Q: What does r²SCAN give for TiRhAu2 in P4/nmm, no. 129?
A: The single-crystal elastic constant C11 is 217 GPa, the single-crystal elastic constant C12 is 161 GPa, the single-crystal elastic constant C13 is 153 GPa, the single-crystal elastic constant C33 is 222 GPa, the single-crystal elastic constant C44 is 78.6 GPa and the single-crystal elastic constant C66 is 79.4 GPa.